YScNb2O8 (No. 3) by HSE06 (remark: doubtful: the cell and its end members may not have kept one structure) => alloy formation enthalpy from the P2/c parent compounds ScNbO4 and YNbO4 23.61 meV/atom